Compound, System, Method, Remark, Result
a-InGaZnO (In:Ga:Zn = 5:1:6), "O atom (bonded to 2 In and 1 Ga; 1.80 Å from the defect) at interstitial H (charge +1; as a hydroxyl; nearest metals Ga at 2.4 Å, In at 2.6 Å, Zn at 2.9 Å, In at 3.1 Å and In at 3.2 Å)", r2SCAN, such values missed their lab check; a learned potential made the glass, ¹⁷O QCC (C_Q) 4.03 MHz; quadrupolar asymmetry 0.84
a-InGaZnO (In:Ga:Zn = 4:1:1), "O atom (bonded to 3 In; 3.76 Å from the defect) at an O vacancy with one H 2.6 Å away (charge -1; as H on metal; the missing O was bonded to 3 In and 1 Zn; the metals nearest to the vacant site are Ga at 1.7 Å, In at 1.7 Å, In at 2.5 Å, In at 2.9 Å and Zn at 3.2 Å)", HSE06 on r2SCAN geometries, "such values missed their lab check; a learned potential made the glass; metals trap two of the electrons, and in HSE06 such forms are almost never as stable as charge +1", ¹⁷O QCC (C_Q) 6.15 MHz
melt-quenched amorphous InGaZnO4 (quench rate 3 K/ps), "O atom (bonded to 2 In, 1 Ga and 1 Zn; to 1 In, 1 Ga and 1 Zn without the defect; 3.33 Å from the defect) at interstitial H (charge -1; as a hydroxyl; nearest metals Ga at 2.4 Å, Zn at 2.4 Å, In at 2.5 Å, In at 2.8 Å and Ga at 3.3 Å)", HSE06 on r2SCAN geometries, "such values missed their lab check; a learned potential made the glass; it may ionize in a larger cell; metals trap two of the electrons, and in HSE06 such forms are almost never as stable as charge +1; includes a lasting rearrangement of the glass", ¹⁷O QCC (C_Q) -2.48 MHz
amorphous oxide of Ga and Zn in the atomic ratio 2:1, "O atom (bonded to 2 Ga and 1 Zn; to 2 Ga without the defect; 3.54 Å from the defect) at interstitial H (charge -1; as H on metal; nearest metals Ga at 1.6 Å, Zn at 2.1 Å, Ga at 2.3 Å, Ga at 2.9 Å and Ga at 3.1 Å)", LAK on r2SCAN geometries, such values missed their lab check; a learned potential made the glass; usually not the lowest form at this charge; includes a lasting rearrangement of the glass, ¹⁷O QCC (C_Q) 3.42 MHz
amorphous oxide of In and Ga in the atomic ratio 2:1, "O atom (bonded to 1 In and 2 Ga; 2.56 Å from the defect) at interstitial H (charge -1; as H on metal; nearest metals Ga at 1.6 Å, In at 2.1 Å, Ga at 3.0 Å, Ga at 3.1 Å and Ga at 3.4 Å)", LAK on r2SCAN geometries, such values missed their lab check; a learned potential made the glass; usually not the lowest form at this charge, ¹⁷O QCC (C_Q) 4.31 MHz
amorphous oxide of Ga and Zn in the atomic ratio 1:5, "O atom (bonded to 1 Ga and 3 Zn; 2.99 Å from the defect) at interstitial H (charge -1; as H on metal; nearest metals Zn at 1.6 Å, Zn at 1.8 Å, Zn at 3.1 Å, Zn at 3.2 Å and Ga at 3.3 Å)", r2SCAN, such values missed their lab check; a learned potential made the glass; usually not the lowest form at this charge, ¹⁷O QCC (C_Q) 2.62 MHz; quadrupolar asymmetry 0.12
a-InGaZnO (In:Ga:Zn = 1:3:6), "O atom (of a hydroxyl; neighbours Zn at 1.96 Å (which has 5 O), Ga at 2.07 Å (4 O), Zn at 2.09 Å (4 O); H at 0.995 Å; 1.0 Å from the defect) at interstitial H (charge -1; as a hydroxyl; nearest metals Zn at 2.4 Å, In at 2.6 Å, Ga at 2.6 Å, Ga at 2.6 Å and Zn at 2.7 Å)", HSE06 on r2SCAN geometries, "such values missed their lab check; a learned potential made the glass; metals trap two of the electrons, and in HSE06 such forms are almost never as stable as charge +1", ¹⁷O QCC (C_Q) -3.64 MHz; quadrupolar asymmetry 0.21
amorphous oxide of In and Zn in the atomic ratio 5:1, "O atom (bonded to 4 In; 3.81 Å from the defect) at interstitial H (charge +1; as a hydroxyl; nearest metals Zn at 2.3 Å, In at 2.4 Å, In at 2.4 Å, In at 2.6 Å and In at 3.7 Å)", r2SCAN, such values missed their lab check; a learned potential made the glass, ¹⁷O QCC (C_Q) 1.57 MHz; quadrupolar asymmetry 0.67
a-InGaZnO (In:Ga:Zn = 3:2:1), "O atom (bonded to 1 In, 1 Ga and 1 Zn; to 1 In, 1 Ga and 2 Zn without the defect; 3.68 Å from the defect) at interstitial H (charge +1; as a hydroxyl; nearest metals Ga at 2.5 Å, In at 2.6 Å, Ga at 2.6 Å, In at 2.7 Å and In at 2.8 Å)", LAK on r2SCAN geometries, such values missed their lab check; a learned potential made the glass, ¹⁷O QCC (C_Q) 4.08 MHz
a-InGaZnO (In:Ga:Zn = 1:4:1), "O atom (bonded to 1 In, 1 Ga and 2 Zn; 3.31 Å from the defect) at interstitial H (charge -1; as a hydroxyl; nearest metals Zn at 2.7 Å, In at 2.7 Å, In at 3.1 Å, Zn at 3.2 Å and Ga at 3.3 Å)", HSE06 on r2SCAN geometries, "such values missed their lab check; a learned potential made the glass; metals trap two of the electrons, and in HSE06 such forms are almost never as stable as charge +1", ¹⁷O QCC (C_Q) 2.46 MHz
amorphous oxide of In and Zn in the atomic ratio 1:2, "O atom (bonded to 1 In and 3 Zn; 3.53 Å from the defect) (the higher in coupling of 2 such) at an O vacancy holding one H (charge +1; as H on metal; the missing O was bonded to 4 Zn; nearest metals Zn at 1.9 Å, Zn at 1.9 Å, Zn at 2.4 Å, Zn at 3.1 Å and Zn at 3.2 Å)", HSE06 on r2SCAN geometries, such values missed their lab check; a learned potential made the glass, ¹⁷O QCC (C_Q) 2.86 MHz
a-InGaZnO (In:Ga:Zn = 2:1:3), "O atom (bonded to 2 In and 2 Zn; 3.05 Å from the defect) at an O vacancy holding two H (charge 0; as two H on metals; the missing O was bonded to 1 Ga and 3 Zn; nearest metals Zn at 1.9 Å, Zn at 2.0 Å, Zn at 2.5 Å, Ga at 3.2 Å and Zn at 3.3 Å)", r2SCAN, such values missed their lab check; a learned potential made the glass, ¹⁷O QCC (C_Q) 2.80 MHz; quadrupolar asymmetry 0.48
a-InGaZnO (In:Ga:Zn = 5:1:3), "O atom (bonded to 1 In and 3 Zn at 1.96 to 2.11 Å), pristine, quenched model 6", LAK on r2SCAN geometries, such values missed their lab check; a learned potential made the glass, ¹⁷O QCC (C_Q) 2.35 MHz
amorphous In-Ga oxide (In:Ga = 1:1), "O atom (bonded to 3 In and 1 Ga at 1.86 to 2.43 Å), defect-free, quenched sample 7", LAK on r2SCAN geometries, "such values missed their lab check; a learned potential made the glass; the sign means little, as η is near 1", ¹⁷O QCC (C_Q) -2.46 MHz
amorphous In-Ga oxide (In:Ga = 1:5), "O atom (bonded to 3 Ga at 1.84 to 1.89 Å) (the highest in coupling of 3 such), defect-free, quenched sample 6", LAK on r2SCAN geometries, such values missed their lab check; a learned potential made the glass, ¹⁷O QCC (C_Q) 5.52 MHz
amorphous In-Ga-Zn oxide (In:Ga:Zn = 2:1:2), "O atom (of a hydroxyl; neighbours Zn at 2.03 Å (which has 4 O), In at 2.08 Å (5 O); H at 0.973 Å; 0.97 Å from the defect) at an O vacancy holding two H (charge +2; as one H on metal and a hydroxyl; the missing O was bonded to 2 In and 1 Zn; nearest metals In at 1.8 Å, Zn at 2.5 Å, Zn at 2.7 Å, In at 2.8 Å and Zn at 3.2 Å)", HSE06 on r2SCAN geometries, "such values missed their lab check; a learned potential made the glass; the structure isn't a minimum in HSE06; includes a lasting rearrangement of the glass; the sign means little, as η is near 1", ¹⁷O QCC (C_Q) 6.57 MHz; quadrupolar asymmetry 0.85
amorphous oxide of In and Zn in the atomic ratio 1:3, "O atom (bonded to 1 In and 3 Zn; 2.86 Å from the defect) at an O vacancy with one H 3.2 Å away (charge -1; as H on metal; the missing O was bonded to 4 Zn; the metals nearest to the vacant site are Zn at 1.5 Å, Zn at 1.6 Å, Zn at 2.0 Å, Zn at 2.7 Å and Zn at 3.2 Å)", LAK on r2SCAN geometries, "such values missed their lab check; a learned potential made the glass; it may ionize in a larger cell; metals trap two of the electrons, and in HSE06 such forms are almost never as stable as charge +1", ¹⁷O QCC (C_Q) 1.39 MHz
a-InGaZnO (In:Ga:Zn = 1:3:2), "O atom (bonded to 1 In, 1 Ga and 1 Zn; 2.94 Å from the defect) at an O vacancy (charge 0; the missing O was bonded to 2 In and 1 Ga; nearest metals In at 1.3 Å, In at 1.8 Å, Ga at 2.9 Å, Zn at 3.3 Å and Zn at 3.5 Å)", r2SCAN, such values missed their lab check; a learned potential made the glass, ¹⁷O QCC (C_Q) 4.64 MHz; quadrupolar asymmetry 0.62
amorphous oxide of Ga and Zn in the atomic ratio 5:1, "O atom (bonded to 3 Ga and 1 Zn; to 2 Ga and 1 Zn without the defect; 2.32 Å from the defect) at an O vacancy holding one H (charge -1; as H on metal; the missing O was bonded to 3 Ga; nearest metals Ga at 1.8 Å, Ga at 1.8 Å, Ga at 2.5 Å, Ga at 3.4 Å and Ga at 3.7 Å)", HSE06 on r2SCAN geometries, such values missed their lab check; a learned potential made the glass; metals trap two of the electrons, ¹⁷O QCC (C_Q) 2.00 MHz
amorphous oxide of In and Ga in the atomic ratio 3:1, "O atom (bonded to 1 In and 2 Ga; to 2 In and 2 Ga without the defect; 3.27 Å from the defect) at an O vacancy (charge +2; the missing O was bonded to 3 In and 1 Ga; nearest metals In at 1.9 Å, In at 2.2 Å, Ga at 2.4 Å, In at 2.6 Å and In at 3.3 Å)", r2SCAN, such values missed their lab check; a learned potential made the glass, ¹⁷O QCC (C_Q) 2.77 MHz; quadrupolar asymmetry 0.73
amorphous oxide of In and Ga in the atomic ratio 1:2, "O atom (bonded to 3 Ga; 2.87 Å from the defect) at an O vacancy holding one H (charge -1; as H on metal; the missing O was bonded to 3 Ga; nearest metals Ga at 2.0 Å, Ga at 2.0 Å, Ga at 2.6 Å, In at 3.2 Å and Ga at 3.3 Å)", r2SCAN, "such values missed their lab check; a learned potential made the glass; metals trap two of the electrons, and in HSE06 such forms are almost never as stable as charge +1", ¹⁷O QCC (C_Q) 5.82 MHz; quadrupolar asymmetry 0.31
a-InGaZnO (In:Ga:Zn = 2:3:1), "O atom (bonded to 3 Ga; 3.94 Å from the defect) at interstitial H (charge -1; as H on metal; nearest metals In at 1.9 Å, In at 2.0 Å, Ga at 2.7 Å, In at 3.1 Å and Zn at 3.2 Å)", r2SCAN, such values missed their lab check; a learned potential made the glass; usually not the lowest form at this charge; includes a lasting rearrangement of the glass, ¹⁷O QCC (C_Q) 5.19 MHz; quadrupolar asymmetry 0.36
amorphous In-Zn oxide (In:Zn = 1:5), "O atom (bonded to 1 In and 3 Zn; 3.91 Å from the defect) at interstitial H (charge +1; as a hydroxyl; nearest metals Zn at 2.3 Å, Zn at 2.4 Å, Zn at 2.6 Å, Zn at 2.7 Å and Zn at 2.8 Å)", LAK on r2SCAN geometries, such values missed their lab check; a learned potential made the glass; includes a lasting rearrangement of the glass, ¹⁷O QCC (C_Q) -2.95 MHz
amorphous oxide of In and Zn in the atomic ratio 2:1, "O atom (bonded to 4 In; 3.87 Å from the defect) at an O vacancy (charge 0; the missing O was bonded to 3 In; nearest metals In at 1.7 Å, In at 2.3 Å, In at 2.5 Å, In at 3.0 Å and In at 3.2 Å)", LAK on r2SCAN geometries, such values missed their lab check; a learned potential made the glass; the structure isn't a minimum in HSE06, ¹⁷O QCC (C_Q) 2.69 MHz
a-InGaZnO (In:Ga:Zn = 3:1:2), "O atom (bonded to 3 In and 1 Ga; 2.42 Å from the defect) at an O vacancy holding two H (charge 0; as two H on metals; the missing O was bonded to 1 In and 2 Zn; nearest metals Zn at 2.0 Å, In at 2.0 Å, Zn at 2.3 Å, In at 3.2 Å and Ga at 3.5 Å)", r2SCAN, such values missed their lab check; a learned potential made the glass, ¹⁷O QCC (C_Q) -3.48 MHz; quadrupolar asymmetry 0.48
a-InGaZnO (In:Ga:Zn = 1:2:1), "O atom (bonded to 3 Ga; 2.77 Å from the defect) at an O vacancy (charge 0; the missing O was bonded to 2 Ga and 1 Zn; nearest metals Ga at 1.6 Å, Ga at 1.9 Å, Zn at 2.6 Å, Ga at 3.0 Å and Ga at 3.1 Å)", r2SCAN, such values missed their lab check; a learned potential made the glass, ¹⁷O QCC (C_Q) 6.16 MHz; quadrupolar asymmetry 0.21
am-Ga2O3, "O atom (bonded to 3 Ga; 2.55 Å from the defect) (the lower in coupling of 2 such) at an O vacancy holding one H (charge +1; as H on metal; the missing O was bonded to 3 Ga; nearest metals Ga at 1.9 Å, Ga at 2.1 Å, Ga at 2.1 Å, Ga at 3.0 Å and Ga at 3.2 Å)", HSE06 on r2SCAN geometries, such values missed their lab check; a learned potential made the glass, ¹⁷O QCC (C_Q) 4.81 MHz
a-InGaZnO (In:Ga:Zn = 10:1:1), "O atom (bonded to 4 In; 2.97 Å from the defect) at an O vacancy (charge 0; the missing O was bonded to 3 In; nearest metals In at 2.1 Å, In at 2.2 Å, In at 2.8 Å, In at 3.6 Å and In at 3.6 Å)", HSE06 on r2SCAN geometries, such values missed their lab check; a learned potential made the glass; it may ionize in a larger cell; includes a lasting rearrangement of the glass, ¹⁷O QCC (C_Q) -2.28 MHz
a-InGaZnO (In:Ga:Zn = 2:1:1), "O atom (bonded to 1 In and 2 Zn; 3.85 Å from the defect) at an O vacancy (charge 0; the missing O was bonded to 3 In and 1 Zn; nearest metals Zn at 1.5 Å, In at 2.1 Å, In at 2.1 Å, In at 2.6 Å and In at 3.5 Å)", r2SCAN, such values missed their lab check; a learned potential made the glass; it may ionize in a larger cell, ¹⁷O QCC (C_Q) 3.10 MHz; quadrupolar asymmetry 0.64